| Formula | Symmetry | System | expt. | Method | Remark | Result |
|---|---|---|---|---|---|---|
| Co₂NiSi₆ | I4/mmm, No. 139 | (100) face, thickness t = 5.6 Å | - | r2SCAN+rVV10 | doubtful: the cells may differ in a second way, such as a distortion that only some of them made, so their differences needn't come from the stated change | density of states within about 0.2 eV of the Fermi level 0.403 states/eV per atom |
| Cd₂Mn₃O₈ | P6₃mc, No. 186 | - | - | MACE-MPA-0 (machine-learned potential) | - | shear modulus (Hill average) 35.16 GPa; Young's modulus (Hill average) 96.49 GPa; elastic constant C11 210.9 GPa; elastic constant C12 98.14 GPa; elastic constant C13 92.44 GPa; elastic constant C33 156.6 GPa |
| 2H-SnS2 | P-3m1 | sheet, 4 layers | SnS2 (P-3m1): band gap = 2.27 eV (monolayer) | PBE0@PBE | - | calculated band gap 2.89 eV |
| MgSn₂O₅ | Cmcm, No. 63 | (001) face, thickness t = 5.1 Å | - | PBE+D3(BJ) | - | electron affinity 5.52 eV |
| Sn₄S₅Se₂Te | Cm, No. 8 | As-on-Se substitution, 1 in every 4 substituted | - | r2SCAN+rVV10 | doubtful | net spin moment of the cell 0.333 μB; largest spin moment on one atom 0.097 μB |
| ZnTe | I4̄m2, No. 119 | neutral Zn on the Te site, +1.2% biaxial strain in the (001) plane, 32-atom supercell | - | DFT-PBE | - | net spin moment of the cell 1.946 μB; largest spin moment on one atom 0.180 μB |
| Ag₇In₃ | P3m1, No. 156 | Sn-on-In substitution (site 3 of 3), 16.7% Sn doping | - | DFT (LDA) | - | density of states within about 0.4 eV of the Fermi level 0.303 states/eV per atom |
| tetragonal chalcocite (Cu₂S) | - | (001) face, thickness t = 10.4 Å | - | PET-OMAD-S (machine-learned potential) | - | surface energy 0.59 J/m² |
| W₂SSe₃ | Pmc2₁, No. 26 | atomically thin sheet, layer count 1 | - | DFT (LDA) | doubtful | electron affinity 4.06 eV |
| RbNiCl3 | P63/mmc | - | - | DFT (r2SCAN) | doubtful | hole mass (harmonic mean over directions) 1.439 m_e |
| Ni₂GeSi | Pmc2₁, No. 26 | - | - | PET-OMat-S (machine-learned potential) | - | shear modulus (Hill average) 56.16 GPa; Young's modulus (Hill average) 149.5 GPa; Poisson's ratio (Hill average) 0.331; longitudinal speed of sound in a polycrystal 5.627 km/s; transverse speed of sound in a polycrystal 2.827 km/s; elastic Debye temperature 402.6 K |
| MgZnO2 | R-3m | (11-20) surface, 6.1 Å film | - | DFT-PBE | - | surface energy 1.62 J/m² |
| D0a TaNi₃ | - | (001) face, thickness t = 13.5 Å | - | LDA (VWN) | doubtful: it includes the strain energy of another functional's geometry | surface energy 3.04 J/m² |
| B₂NP | R3m, No. 160 | (112̄0) face, thickness t = 5.8 Å | - | DFT-PBE | - | surface energy -0.13 J/m² |
| AuZnGa | P31m, No. 157 | Cu-on-Au substitution (next to 6 Ga and 3 Zn), 1 in every 9 substituted | - | DFT-PBEsol | - | density of states within about 0.4 eV of the Fermi level 0.279 states/eV per atom |
| BC8 C | - | substitutional Ga atom, 1 in every 32 substituted | - | SevenNet-0 (machine-learned potential) | - | substitution energy 4.65 eV |
| MoSTe | R3m, No. 160 | - | - | SevenNet-l3i5+D3(BJ) (machine-learned potential) | - | volume 20.3 Å³ per atom |
| MgCoGeO₄ | Imma, No. 74 | - | - | DFT (r2SCAN) | - | largest spin moment on one atom 2.427 μB |
| LaSbO₄ | Pbcn, No. 60 | (010) face, thickness t = 6.5 Å | - | DFT-PBEsol | - | calculated band gap 2.77 eV |
| YP | Fm3̄m, No. 225 | (001) face, thickness t = 8.4 Å | - | DFT (LDA) | doubtful | density of states within about 0.2 eV of the Fermi level 0.096 states/eV per atom |
| bcc K | - | (111) face, thickness t = 21.4 Å | K (bcc, Im-3m): mean surface energy = 0.149 J/m² | PBE+D2 | doubtful: it includes the strain energy of another functional's geometry | surface energy 0.15 J/m² |
| Heusler VCo₂Sn | - | (110) face, thickness t = 6.4 Å | - | RPBE | - | work function 4.34 eV |
| LaSbRu₂O₆ | R3, No. 146 | - | - | DFT-PBE | doubtful: the average over energy may be far from the value at the Fermi level itself, and can even change the other way | density of states within about 0.4 eV of the Fermi level 0.646 states/eV per atom |
| monoclinic ZrO2 | P21/c | (001) surface, 5.2 Å film | - | DFT-PBEsol | - | ionization potential 7.13 eV |
| WMoS₂Se₂ | Cm, No. 8 | atomically thin sheet, thickness of 2 layers | - | optB88-vdW | - | cleavage energy 0.43 J/m² |
| TaVO₅ | P2₁/m, No. 11 | (010) face, thickness t = 9.3 Å | - | DFT (r2SCAN) | - | surface energy 0.79 J/m² |
| spinel CdGa₂O₄ | Fd3̄m, No. 227 | neutral Cd on the Ga site, 28-atom supercell, referenced to the pure elements | - | DFT (LDA) | doubtful: it includes the strain energy of another functional's geometry | defect formation energy 3.79 eV |
| InAlO₃ | R3c, No. 161 | - | - | DFT-PBEsol | - | calculated smallest direct gap 2.395 eV |
| Li₂AgCd | F4̄3m, No. 216 | (110) face, thickness t = 4.6 Å | - | DFT-PBEsol | - | work function 3.55 eV |
| SbSeI | Pnma | Te substituting for I, 12.5% Te | undoped SbSeI (Pnma): optical gap = 1.63 eV (optical absorption) | PBE+D3(BJ) | - | calculated widest gap near the Fermi level 0.813 eV; calculated gap between filled and empty levels 0.029 eV |
| Sr₃ZrTiRuO₉ | P3m1, No. 156 | - | - | MACE-MPA-0 (machine-learned potential) | - | volume 13.2 Å³ per atom |
| WSeS | P3m1, No. 156 | Bi-on-Se substitution (site 3 of 3), 8.33% Bi doping | - | PBE+D3(BJ) | doubtful: the moment doesn't fit the electron count, so bands are partly filled on this k-mesh | net spin moment of the cell 0.746 μB; largest spin moment on one atom 0.106 μB |